Calculations on a neutral V vacancy (site 1 of 3) in V10Si6C (P-31m) (34-atom cell) with BEEF-vdW yield an electronic density of states near the Fermi level (within about 0.4 eV) of 0.692 states/eV per atom.
Calculations on a boron-on-carbon substitution (next to 4 Ge) in monoclinic Ge₆Si₅C₃ (Cm) (1/6 substitution) with DFT-PBEsol yield an electronic density of states near the Fermi level (within about 0.4 eV) of 0.106 states/eV per atom.
With SOGGA, we obtain for LaY3AgAu (I4/mmm) an electronic density of states near the Fermi level (within about 0.4 eV) of 1.043 states/eV per atom and an excess enthalpy over a mechanical mixture of P4/mmm LaY₃Ag₂ and P4/mmm LaY₃Au₂ of -2.487 meV atom⁻¹.
Calculations on a tungsten-on-titanium substitution (site 5 of 5) in rhombohedral Hf₂ZrTi₅N₈ (R3m) (with 20% tungsten) with DFT-r2SCAN yield an electronic density of states near the Fermi level (within about 0.4 eV) of 0.398 states/eV per atom.
Calculations on a neutral titanium-on-antimony antisite in hexagonal Ti₄SiC₂Sb (P6̄m2) (32-atom supercell) with DFT-r2SCAN yield an electronic density of states near the Fermi level (within about 0.4 eV) of 0.522 states/eV per atom.
Calculations on a silicon-on-aluminum substitution in cubic La₆Al₂NO (Fm3̄m) (1/8 substitution) with r²SCAN+SOC yield an electronic density of states near the Fermi level (within about 0.4 eV) of 0.521 states/eV per atom.
Calculations on Al substituting for B (9-fold site) in Ba2Pd5B4 (C2/m) (1 in 12) with HISS yield an electronic density of states near the Fermi level (within about 0.4 eV) of 0.227 states/eV per atom.
With DFT-PBEsol, we obtain for a neutral vanadium-on-iron antisite in cubic VFe₄Au (F4̄3m) (24-atom supercell) (remark: doubtful) an electronic density of states near the Fermi level (within about 0.4 eV) of 0.776 states/eV per atom, a spin polarization ratio near the Fermi energy of -8.51 %, a total spin magnetic moment of the cell of 21.44 μB and a max. atomic spin moment ms of 1.984 μB.
Calculations on a nickel-on-tin substitution in paolovite (Pd₂Sn) (1/8 substitution) with DFT-HSE06 yield an electronic density of states near the Fermi level (within about 0.4 eV) of 0.321 states/eV per atom.
Calculations on a hafnium-on-titanium substitution in B11 TiAg (1/16 substitution) with OFR2 yield an electronic density of states near the Fermi level (within about 0.4 eV) of 0.554 states/eV per atom.
Calculations on an antimony-on-silicon substitution in tetragonal AuAg₂SiSe₄ (I4̄2m) (1/4 substitution) with DFT-HSE06 yield an electronic density of states near the Fermi level (within about 0.4 eV) of 0.418 states/eV per atom.
Calculations on rhombohedral Ir₃InB (R3̄m) with r²SCAN+SOC yield an electronic density of states near the Fermi level (within about 0.4 eV) of 0.421 states/eV per atom.
With DFT (LDA), we obtain for a neutral copper-site vacancy in orthorhombic Sc₃Cu₂Ga₉ (Immm) (42-atom supercell) an electronic density of states near the Fermi level (within about 0.4 eV) of 0.366 states/eV per atom.
With SOGGA11, we obtain for a platinum-on-nickel substitution in tetragonal RuCoNi (I4mm) (1/9 substitution) an electronic density of states near the Fermi level (within about 0.4 eV) of 1.526 states/eV per atom, a spin polarization ratio near the Fermi energy of -3.44 %, a total spin magnetic moment of the cell of 6.627 μB and a max. atomic spin moment ms of 0.599 μB.
With DFT-r2SCAN, we obtain for hexagonal CaYNi₂As₂ (P6₃/mmc) an electronic density of states near the Fermi level (within about 0.4 eV) of 0.499 states/eV per atom.
Calculations on Ca2MgInO (P4/mmm) with DFT (LDA) yield an electronic density of states near the Fermi level (within about 0.4 eV) of 0.321 states/eV per atom.